normal-density amorphous SiO<sub>2</sub> generated by bond switching, one Xe atom, at one cell's lowest site, centred 3.2 Å from the nearest atom of the undisturbed glass, closest contact Xe to O 3.27 Å, at rest / r2SCAN+rVV10 (remark: the glass is a bond-switching model) / xenon partial charge from Bader analysis 0.04 e / largest shift in position of a host atom 0.09 Å / strain energy of the glass network 0.02 eV
NH-terminated TiN(111) (1 ML of NH on the sites of the next N layer), Xe atom (no bond to the surface) of reacted XeF2 (split into Xe (with no bond to the surface) and 2 × F (on Ti)), coverage 1.08 per nm² / r2SCAN on r2SCAN+rVV10 geometries (remark: an idealized termination; other products may be lower) / Xe Bader charge (ground state) 0.02 e